DFT results

Ca2O6SiSn (C2/m, no. 12) by DFT (PBEsol) -> orientationally averaged effective hole mass (harmonic average) 2.013 m0, polycrystalline shear modulus in the Voigt-Reuss-Hill approximation 95.47 GPa, Young's modulus (Voigt–Reuss–Hill average) 240.3 GPa, highest zone-center phonon frequency of the computed cell 739.8 cm^-1, Voigt-Reuss-Hill Poisson ratio ν_VRH 0.258, longitudinal wave speed cL in a polycrystal 7.654 km s⁻¹
CaSb2O4 (C2/m), sheet, 2 layers by r²SCAN+rVV10 -> orientationally averaged effective hole mass (harmonic average) 1.433 m0